Simulation summary

orthorhombic Ca2Pd4Sn3 (Cmce) / r²SCAN / formation energy -0.74 eV/atom
Zn3SiAs4 (I-42m) / r2SCAN+rVV10 / width of the hyperbolic range of photon energy 0.00 eV / chroma C* 22 / lightness L* 52 / redness a* 22 / yellowness b* 5 / least plasma energy over polarisations 3.84 eV
Ag2AuSn5P6 (I-42m) / HSE / calculated band gap 0.97 eV
KHg (P-1) / r²SCAN / shear modulus 5 GPa / Young's modulus 12 GPa
rhombohedral InSeTeY (R3m), temperature: 300 / Boltzmann equation in r2SCAN+rVV10 / mean lattice thermal conductivity at 300 K by the Boltzmann equation in r2SCAN 1.12 W/(m K) / lattice thermal conductivity in its worst direction at 300 K by the Boltzmann equation in r2SCAN 0.80 W/(m K) / ratio of the best direction's lattice thermal conductivity to the worst's at 300 K by the Boltzmann equation in r2SCAN 1.60 / mean width of the phonons, as a share of their frequency, at 300 K by the Boltzmann equation in r2SCAN 3.70 % / share of the lattice thermal conductivity that is tunnelling between modes at 300 K by the Boltzmann equation in r2SCAN 7.77 %
cubic AgRhSm2 (Fm-3m) / r²SCAN / density 9.29 g/cm³ / energy above competing phases 39 meV/atom / states at Fermi level 0.63 per eV per atom
tetragonal AlPt4TiZn2(111) surface (P4/mmm) / GGA-PBEsol / surface energy 1.90 J/m2
trigonal iridium ditelluride / r2SCAN+D4 / net magnetic moment 0.00 μB/atom
trigonal Al4C3LuN (P3m1) / r²SCAN / formation energy -0.68 eV/atom
orthorhombic BFeRe (Pnma) / r²SCAN / net magnetic moment 0.00 μB/atom
tetragonal As4Nb2O20WZr (P4) / r²SCAN / shear modulus 54 GPa / Young's modulus 126 GPa
orthorhombic ordered Hf1.5Zr0.5NbAl(001) surface (Pmmm) / r²SCAN / surface energy 2.01 J/m2